First-principles data

compound & space group & functional & energy relative to the Pm-3m structure [meV/atom] \\
\hline
TaIr3 & I4/mmm & RPA@r2SCAN & 68.36 \\